First-principles data

When an added In atom in CoSi2 (cobalt disilicide) (Fm-3m, no. 225) (occupying a Si site after displacing its Si atom) is calculated with RPBE + defect scattering theory (remark: not checked against measurements; less reliable, as a host atom has left its site), the residual resistivity in the dilute limit is 17.8 μΩ cm per at.%.
When a vacancy–nitrogen defect pair (V_Sc–N_i) in Al-Sc compound Al2Sc (Fd-3m, no. 227) (in a hole beside the vacant site) is calculated with LAK + defect scattering theory (remark: not checked against measurements), the residual resistivity in the dilute limit is 45.4 μΩ cm per at.%.